fcc Cu Σ21(4-21)[11-2] symmetric tilt GB by RPBE (remark: not checked against measurements) -> work of separation 2.04 J m⁻²
the Σ3 (110)/(114)[1-10] asymmetric tilt grain boundary in CsCl-type IrAl by RPBE (remark: not checked against measurements) -> work of separation 2.77 J m⁻²